First-principles data

| Compound | Method | Interface energy per unit area [J/m²] |
|---|---|---|
| Zr2Si in contact with 4H-SiC(0001) | r²SCAN | 1.50 |